{"formula": "4H-CSi", "case": "substitutional B impurity at the C site adjacent to a substitutional Sc impurity at the Si site (B_C–Sc_Si), 4H polytype, charge -1, spin 1/2, on the hexagonal site of C and the quasi-cubic site of Si, about Cs symmetry, nucleus: Si with 4 C at 1.86 to 1.89 Å, 4.52 Å from the atom with the most spin, mean of 2 alike", "xc": "PBEsol on HSE06 geometries", "remark": "the isotropic part lacks core polarization", "isotropic ²⁹Si hyperfine coupling a [MHz]": -15.5, "axial ²⁹Si hyperfine coupling b (A∥ = a + 2b) [MHz]": -2.35}
{"formula": "amorphous In-Zn oxide (In:Zn = 2:1)", "case": "O atom (bonded to 3 In and 1 Zn; 2.62 Å from the defect) at interstitial H (charge -1; as a hydroxyl; nearest metals Zn at 2.3 Å, Zn at 2.4 Å, Zn at 2.7 Å, In at 2.7 Å and In at 3.0 Å)", "xc": "LAK on r²SCAN geometries", "remark": "such values missed their lab check; a learned potential made the glass; it may ionize in a larger cell; metals trap two of the electrons, and in HSE06 such forms are almost never as stable as charge +1", "quadrupole coupling C_Q of ¹⁷O [MHz]": 2.25}
{"formula": "gaseous TeS", "case": "name: tellurium monosulfide", "xc": "binary-encounter-Bethe (BEB) theory on G0W0 levels//ωB97X-D3(BJ)", "remark": "not checked against measurements", "total electron-impact ionization cross section at 10 eV [Å²]": 0.332, "total electron-impact ionization cross section at 12 eV [Å²]": 1.28, "total electron-impact ionization cross section at 15 eV [Å²]": 3.18, "total electron-impact ionization cross section at 20 eV [Å²]": 5.54, "total electron-impact ionization cross section at 30 eV [Å²]": 8.23, "total electron-impact ionization cross section at 50 eV [Å²]": 9.56}
{"formula": "CMo2", "sg": "Pbcn, orthorhombic", "case": "K diffusion via vacancies, on Mo's site, paired with a vacancy of Mo, axes a < c < b", "xc": "RPBE on r²SCAN geometries", "remark": "not checked against measurements; activation energies built on it missed their lab check", "migration barrier (along [20-1]) [eV]": 4.44, "upper bound on the migration barrier (in all three dimensions) [eV]": 4.57, "top of the highest hop in which the guest moves (above the lowest guest-vacancy pair) [eV]": 3.65}
{"formula": "hexagonal BN", "case": "substitutional C impurity at the N site adjacent to a substitutional Mg impurity at the B site (C_N–Mg_B), at the measured lattice, charge 0, C1 symmetry, atom: the defect's C, with 2 B and 1 Mg as neighbours", "xc": "r²SCAN", "on-site force constant (stiffest axis, with all other atoms held) [eV/Å²]": 55.0, "on-site force constant (middle axis, with all other atoms held) [eV/Å²]": 17.3, "on-site force constant (softest axis, with all other atoms held) [eV/Å²]": 4.30}
{"formula": "amorphous multicomponent oxide with In, Ga and Zn cations in a mole ratio of 3:1:1", "case": "O atom (neighbours Zn at 2.06 Å (which has 4 O), In at 2.14 Å (6 O), In at 2.20 Å (5 O), In at 2.22 Å (5 O); 2.68 Å from the defect) at an O vacancy (charge +2; the missing O was bonded to 2 In and 2 Zn; nearest metals Zn at 2.2 Å, In at 2.5 Å, Zn at 2.6 Å, In at 2.7 Å and Zn at 3.6 Å)", "xc": "r²SCAN ΔSCF", "remark": "not checked against measurements; a learned potential made the glass; without the cell's charged background, about 0.2 eV higher per unit of positive charge", "core-level O 1s binding-energy shift (relative to its element's mean in the defect-free film) [eV]": 0.52}
{"formula": "a-InGaO (In:Ga = 1:5)", "case": "Ga atom (neighbours O at 1.84, 1.85, 1.87 and 1.87 Å; nearest metal Ga at 3.04 Å; 4.63 Å from the defect) at an O vacancy (charge +1; the missing O was bonded to 1 In and 2 Ga; nearest metals In at 2.1 Å, Ga at 2.2 Å, Ga at 2.4 Å, Ga at 2.8 Å and Ga at 2.8 Å)", "xc": "HSE06 on r²SCAN geometries", "remark": "a learned potential made the glass; this form is never the stable one in HSE06", "net s spin on the atom (in its PAW sphere) [electrons]": 0.005, "net p spin on the atom (in its PAW sphere) [electrons]": 0.005, "net d spin on the atom (in its PAW sphere) [electrons]": 0.001}
{"formula": "shorted MIM capacitor with a wurtzite Al0.67Sc0.33N(0001) dielectric and Mo(110) electrodes", "case": "8 cation planes thick, ordered alloy with zigzag chains of the rarer cation, bcc Mo strained to fit the film, abrupt single-domain model, with Hf in place of all the outermost cations at its top interface, at the bottom electrode", "xc": "PBEsol with a finer k-mesh on r²SCAN+rVV10 geometries", "remark": "the same calculation in r2SCAN+rVV10 missed its lab check; includes any change in the interface's bonding", "change in the electron barrier on polarization switching (pointing away from the electrode minus toward it) [eV]": -0.50}
{"formula": "β-Si3N4(0001) with 6.0 NH2 and 6.0 NH per nm²", "case": "reaction N-H* + PO(OMe)3 → N-PO(OMe)2* + MeOH (first ligand exchange), 1.50 nm² cell", "xc": "HSE06-D3(BJ)//r²SCAN+rVV10", "theoretical gap of the thin slab with its surface states (before the step) [eV]": 4.14, "highest occupied level of the slab (before the step, relative to vacuum) [eV]": -4.87, "lowest unoccupied level of the slab (before the step, relative to vacuum) [eV]": -0.73, "theoretical gap of the thin slab with its surface states (at the transition state) [eV]": 4.43, "theoretical gap of the thin slab with its surface states (after the step, with any gaseous product gone) [eV]": 4.24, "highest occupied level of the slab (after the step, with any gaseous product gone, relative to vacuum) [eV]": -4.87}
{"formula": "O2Ti", "sg": "P42/mnm, tetragonal", "case": "rutile-type structure, in shear on (110) along [001], other stresses relaxed", "xc": "r²SCAN", "volume change (at 1.4% shear strain) [%]": 0.0}
{"formula": "loss of one H atom from adsorbed N(CH3)2 to the surface, forming CH3NCH2* and H*, on Al-terminated Ni2Al3(10-11)", "xc": "optB88-vdW//rev-vdW-DF2", "remark": "the same calculation in rev-vdW-DF2 missed its lab check; the barrier may be too low, as DFT didn't follow the whole path", "activation barrier from the adsorbed reactant [eV]": 1.03}
{"formula": "reaction Ru(tmm)(CO)3* → Ru(tmm)(CO)2* + CO* on Ru(10-15) precovered with 11.8 H per nm²", "case": "1.69 nm² cell, tmm: trimethylenemethane", "xc": "optB88-vdW//rev-vdW-DF2", "remark": "the same calculation in rev-vdW-DF2 missed its lab check on clean surfaces' barriers; the top lies below the separated reactants or products", "energy of the transition state relative to the gas-phase reactant [eV]": -3.10}